{"formula": "interstitial F at the coincidence interface of tetragonal MoSi2(110) with bcc Ta(110)", "case": "most stable site, one solute atom per 1.06 nm², matched at 3:7 surface cells, rotated by 24.7°, Ta strained by 1.4% and -3.1%", "xc": "r2SCAN meta-GGA", "remark": "an idealized interface, with no sites tried inside the Ta", "solute-to-nearest-Ta distance for the F solute [Å]": 2.07, "Bader partial charge of the F impurity atom [e]": -0.86, "Voronoi volume of the F solute [Å³]": 11.8}